WC predicts that CaMgGeSiN4 (space group P1) (2 + 2 superlattice) (remark: doubtful: it includes the strain energy of another functional's geometry) has an enthalpy of formation of -1.14 eV/atom.
rev-vdW-DF2 predicts that GePoS (space group P21/m) has a ρ of 6.856 g/cm³, a mean NN distance of 2.690 Å, a unit-cell edge length a of 6.215 Å, a lattice constant b of 3.728 Å, a c of 6.557 Å and an interaxial angle β in the conventional cell of 90.21 °.